First-principles data

compound & symmetry & system & method & remark & result \\
\hline
low-cristobalite SiO$_2$(101) (single-silanol coverage: 4.9 nm⁻²) & - & loss peak (mostly the antisymmetric deformation of CH3 bonded to Si) in the infrared difference spectrum (after less before, reacting groups only, field normal to the surface, 20 cm-1 line width) of the step O-SiMe3* + MgCp2 → O-Mg(C5H5)* + Si(C5H5)Me3 (earlier: SiMe3(NMe2) binds at O-H and loses NMe2 as HNMe2), 1.6 nm² per periodic cell & r2SCAN+rVV10 & such values missed their lab check in r2SCAN+rVV10; the product may have lower forms & ν̃_harm 1464 cm-1 \\
Ti$_2$AlC & P6$_3$/mmc & N diffusing interstitially, along the fastest axis, parallel to the (001) plane, NH$_3$ and H$_2$ partial pressures of 1 bar each, dilute-solution approximation, compound formation neglected & PBEsol + harmonic transition-state theory on rescaled r2SCAN geometries and vibrations & not checked against measurements; reaching this path from the most stable site may cost more; beyond the dilute limit, so only a formal value & log10 permeability in atoms/(m·s) at 100 °C 13.5; log10 permeability in atoms/(m·s) at 400 °C 18.1; log10 permeability in atoms/(m·s) at 800 °C 20.5 \\